DFT results

Within r2SCAN meta-GGA, an O atom (bonded to 4 Ga; 3.78 Å from the defect) at interstitial H (charge -1; as a hydroxyl; nearest metals Ga at 2.6 Å, Ga at 2.6 Å, Ga at 2.8 Å, Ga at 3.4 Å and Zn at 3.4 Å) in amorphous indium gallium zinc oxide with an atomic ratio of In:Ga:Zn = 2:3:1 (remark: such values missed their lab check; a learned potential made the glass; it may ionize in a larger cell; metals trap two of the electrons, and in HSE06 such forms are almost never as stable as charge +1; the sign means little, as η is near 1) is found to have a ¹⁷O quadrupole coupling C_Q (eQV_zz/h) of 2.55 MHz and an EFG tensor asymmetry of 0.99.
An O atom (bonded to 3 Ga; 2.42 Å from the defect) (the lower in coupling of 2 such) at an O vacancy with two H 4.2 and 7.2 Å away (charge +2; as one H on metal and a hydroxyl; the missing O was bonded to 3 Ga; the metals nearest to the vacant site are Ga at 1.9 Å, Ga at 2.2 Å, Ga at 2.3 Å, Ga at 3.0 Å and Ga at 3.0 Å) in amorphous In-Ga oxide (In:Ga = 1:5) was studied in HSE06 on r2SCAN geometries (remark: such values missed their lab check; a learned potential made the glass), where its ¹⁷O quadrupole coupling C_Q (eQV_zz/h) equals 5.64 MHz.